First-principles data

We ran r²SCAN+rVV10 on a free-standing ZrO2 slab (parent phase: polar orthorhombic Pca21, orientation: (111), cation layers: 5) (polar axis: c, adsorbed NH3: 3 per face, cell area: 46 Å²) (remark: not checked against measurements; the lowest empty level may be a vacuum state; sensitive to the arrangement of H; the k-mesh can miss a band edge) and found that its EA (positive polar face) is 0.59 eV, its EA (negative polar face) is 1.90 eV and its calculated electronic band gap (counting any surface states) is 2.54 eV.
We ran HSE06 (partly with r²SCAN force constants) + T-matrix and Boltzmann transport on substitutional tungsten on the gallium site in rhombohedral ZnInGaO4 [R3m, no. 160] (ordered structure, +3 charge state, defect concentration 1×10²⁰ cm⁻³, electron-phonon scattering neglected) (remark: the same calculation in r2SCAN missed its lab check on dopants that give free carriers; the defect's scattering is probably a little low; the real, disordered material conducts heat much less well) and found that its average phonon-defect relaxation rate 1/τ at 0.5 THz, force-constant change only is 0.028 ns⁻¹, its average phonon-defect relaxation rate 1/τ at 1 THz, force-constant change only is 0.40 ns⁻¹, its average phonon-defect relaxation rate 1/τ at 1.5 THz, force-constant change only is 1.9 ns⁻¹, its average phonon-defect relaxation rate 1/τ at 2 THz, force-constant change only is 7.2 ns⁻¹, its average phonon-defect relaxation rate 1/τ at 3 THz, force-constant change only is 63 ns⁻¹ and its average phonon-defect relaxation rate 1/τ at 4 THz, force-constant change only is 95 ns⁻¹.
When a C atom (in C14H17Ru; bonded to 2 H and C, and to Ir of the surface) of the adsorbed product of the step Ru(EtCp)2 → C14H17Ru* + H* (Ru(EtCp)2 dissociates at a C-H bond of an ethyl's CH3) on Ir(111)-(2×2) with 0.25 ML of O in fcc sites (surface concentration Γ = 0.98 nm⁻²) is calculated with RPBE ΔSCF on r²SCAN+rVV10 geometries (remark: not checked against measurements; the product may have lower forms), the core-level C 1s binding-energy shift (relative to C bonded to 2 H and 2 C in gaseous Ru(EtCp)2, after adding the adsorbate-free surface's work function) is -2.04 eV.
We ran r²SCAN + T-matrix and Boltzmann transport on substitutional tin on the indium site in InN (defect charge +1, conc. 1E20 cm-3, temp. 300 K, relaxation-time approx., w/o free-carrier scattering) (remark: this method missed its lab check on dopants that give free carriers; the defect's scattering is probably a little low) and found that its 50% accumulation frequency of the lattice thermal conductivity is 2.2 THz and its phonon mean free path (MFP) at which cumulative κ reaches 50% of the total is 220 nm.
When tetragonal CaAg2Ge2 [I4/mmm, no. 139] (r2SCAN-relaxed structure) is calculated with LAK, the average carrier speed at the Fermi level is 9.28 ×10⁵ m/s.
When the etch step Cl2(g) → Cl (held as an anion, near the surface but with no covalent bond to it) + Cl (on the site's own Si and its neighbour Si), with the surface's Si-Si (the named bond) parted (the first reaction of Cl2 near the Si-Si dimer bond of (*Ge)(*Si)(*SiCl)SiCl; Ge in place of one of the site's Si neighbours) on Si(100)-(2×1) slab fully Cl-capped at the dimers, one Cl per dimer atom (1.18 nm² supercell) is calculated with transition-state theory on RPBE//r²SCAN+rVV10 (remark: r2SCAN+rVV10 missed its lab check on barriers; another bond may react more easily), the base-10 logarithm of the forward rate per unoccupied site in s⁻¹, from the gas at 1 Torr, 25 °C is -19.8, the base-10 logarithm of the forward rate per unoccupied site in s⁻¹, from the gas at 1 Torr, 250 °C is -10.2 and the base-10 logarithm of the forward rate per unoccupied site in s⁻¹, from the gas at 1 Torr, 600 °C is -5.0.
When the reaction Si-Si + HCl → Si-Cl + H-Si of one molecule with one Si-Si bond in amorphous hydrogenated silicon carbide (a-SiC:H) containing 42 at.% hydrogen (Si40C44H60 model) (at one 2.39 Å bond picked as typical, with the attacked Si bonded to 2 C and 2 Si, and the leaving Si to 1 H, 2 C and 1 Si at angles of 98°, 116° and 116° to the bond, at the transition state) is calculated with r²SCAN+rVV10 (remark: the glass is a bond-switching model), the net Bader charge of the silicon atom under attack is 1.58 e, the net atomic charge of the leaving Si from Bader analysis is 2.24 e, the net atomic charge of the molecule's Cl from Bader analysis is -0.54 e and the net Bader charge on the transferring H is -0.20 e.
When the etch step (*O)Si(CH3)3 + HF(g) + NH3(g) → *OH + NH3(g) + SiF(CH3)3(g) (HF breaking the last Si-O back bond, with NH3 as the proton's relay) on α-cristobalite SiO2(101) with 4.9 single silanols per nm² (1.63 nm² cell) is calculated with HSE06-D3(BJ)//r²SCAN+rVV10 (remark: r2SCAN+rVV10 missed its lab check on barriers; a higher saddle may lie on the way; a lower path may exist; other bonds change too; the saddle covers only a later part of the step; the saddle covers only part of the step), the reverse activation energy relative to the adsorbed products is 0.95 eV.